Computed values

[binary-encounter-Bethe (BEB) theory on Hartree-Fock orbitals with an ωB97M-V threshold] gaseous Fe(CO)(NO), name: carbonyl(nitrosyl)iron (remark: not checked against measurements; its ionization threshold is unsure; Hartree-Fock's electronic state may differ from DFT's; spin-contaminated): total electron ionization cross section at 8 eV = 0.0433 Å², total electron ionization cross section at 10 eV = 0.245 Å², total electron ionization cross section at 12 eV = 0.518 Å², total electron ionization cross section at 15 eV = 1.03 Å², total electron ionization cross section at 20 eV = 2.28 Å², total electron ionization cross section at 30 eV = 4.73 Å²
[r2SCAN+rVV10] Cu on free-standing 1L h-BN with a V_B under +6% biaxial strain (tensile), at the transition state for passing through: atom-to-midplane distance of the sheet = 0.00 angstrom, Q_B(Cu) = 1.03 e, Hirshfeld atomic spin moment, Cu = 0.81 Bohr magnetons, total spin moment M_tot = 2 Bohr magnetons, distance of closest approach between Cu and N atoms = 1.83 angstrom, energy penalty for distorting the sheet = 0.24 eV
[rev-vdW-DF2] dissociation of adsorbed BC into adsorbed B and C on the Al-terminated (100) surface of RuAl (remark: not checked against measurements): reaction energy with each species adsorbed separately = 1.43 eV
[transition-state theory with Eckart tunneling on CCSD(T)//ωB97X-D3(BJ)] gas-phase oxidative addition Ir(C2H4)Cp + NH3 → IrH(C2H4)(NH2)Cp (remark: the same calculation in ωB97M-V missed its lab check on rates; overstated, as the saddle lies below the reactants; may be far slower at low pressure; its basis overbinds saddles with such heavy atoms, so the barrier is probably too low): log10 rate constant (cm3 molecule-1 s-1, 100 °C, high-P limit) = -12.7, log10 rate constant (cm3 molecule-1 s-1, 200 °C, high-P limit) = -12.9, log10 rate constant (cm3 molecule-1 s-1, 300 °C, high-P limit) = -12.9, log10 rate constant (cm3 molecule-1 s-1, 400 °C, high-P limit) = -12.9
[ωB97M-V/SMD//B3LYP-D4] first-formed intermediate in the aqueous reaction of HF with the Ta2O5 model cluster TaO(OH)2-OTaO(OH)2 that cleaves the tantalum–oxygen bond, 3 further explicit waters, etchant at 1 mol/L, a path on which the metal first binds the new group; at this point: with the bond whole and a new group other than water on the metal: Ta-O WBO (bond to leaving group) = 0.90, intrinsic atomic orbital partial charge on the central tantalum atom = 2.03 e, partial charge on the leaving oxygen from intrinsic atomic orbital analysis = -0.81 e, Wiberg index of the Ta–F bond just formed = 0.62
[ωB97M(2)//PBE0-D3(BJ)] gas-phase reaction Si(NMe2)3(dmp) → Si(NMe2)3 + dmp, dmp: 3-dimethylaminopropyl (remark: not checked against measurements): bond dissociation energy at 298 K (as an enthalpy) = 381.7 kJ mol⁻¹
[r2SCAN meta-GGA] one F atom replacing one O atom in amorphous In-Ga-Zn oxide (In:Ga:Zn atomic ratio 2:1:2), charge +1, as a fluoride ion, with F bonded to Ga at 1.90 Å, Zn at 2.16 Å, Ga at 2.21 Å (remark: a learned potential made the glass): wavenumber of the highest harmonic normal mode of the defect in a frozen host = 425 cm⁻¹, AIM charge q(F) of that atom = -0.80 e
[r2SCAN+rVV10] amorphous SiC:H dielectric whose H atomic fraction is 42% (represented by Si40C44H60), one CO2 molecule, at one cell's bottleneck, centred 1.48 Å from the nearest atom of the undisturbed glass, closest contact C to H 2.00 Å, at the transition state (remark: the glass is a bond-switching model; for the intact gas, which may also react with the glass): 7th highest harmonic frequency of the guest (host atoms fixed) = 160 cm⁻¹, 8th highest harmonic frequency of the guest (host atoms fixed) = 150 cm⁻¹
[HSE06 hybrid DFT] cubic boron monophosphide, interstitial Ta atom (remark: a lower state may be missing; spin-orbit coupling matters here, and is left out; less sure for a partly filled d or f shell; this method missed its lab check): donor level (+1/0) above E_v = 1.17 eV, donor level (+1/0) below E_c = 0.80 eV, acceptor level (0/-1) above E_v = 1.55 eV, acceptor level (0/-1) below E_c = 0.41 eV
[r2SCAN-D4/SMD//B3LYP-D4 with no outer waters] solution-phase exchange [SiO(OH)3]⁻ + C2H2O4 ⇄ [Si(C2O4)(OH)3]⁻ + H2O (solvent: water), ligand, in any protonation state: oxalate (remark: not checked against measurements, and ωB97M-V/SMD's mean absolute error on binding constants is 8.1 log units): log10 equilibrium constant (25 °C) = 12.2
[LAK on r2SCAN geometries] amorphous ternary oxide containing indium and zinc in a mole ratio of 1 to 2, O atom (bonded to 2 In and 1 Zn; 3.99 Å from the defect) at an O vacancy holding one H (charge -1; as H on metal; the missing O was bonded to 2 In and 2 Zn; nearest metals Zn at 1.9 Å, Zn at 2.0 Å, In at 2.2 Å, In at 2.4 Å and Zn at 3.3 Å) (remark: such values missed their lab check; a learned potential made the glass; it may ionize in a larger cell; metals trap two of the electrons, and in HSE06 such forms are almost never as stable as charge +1; the sign means little, as η is near 1): ¹⁷O quadrupolar coupling constant C_Q = -1.90 MHz
[DD-PBE0 on HSE06 geometries] α-quartz SiO2 [P3221], interstitial Ir, charge +1, spin 1, about C2 symmetry, nucleus: Si with 4 O at 1.60 to 1.63 Å, 3.4 Å from the atom with the most spin, mean of 2 alike: net unpaired spin inside the atomic Voronoi polyhedron = 0.000 electrons